Simulation summary

[r2SCAN on r2SCAN+rVV10 geometries] bare (1̄11) surface of monoclinic HfO₂, surface O atom (bonded to 2 Hf, and to Ta of the adsorbate; 0.1 Å above the adsorbate-free surface's top heavy atom) beside intact adsorbed TaCl5, coverage 0.76 per nm²: ground-state Bader charge of O = -1.20 e, Bader charge of O with the core hole (hole charge included) = -0.76 e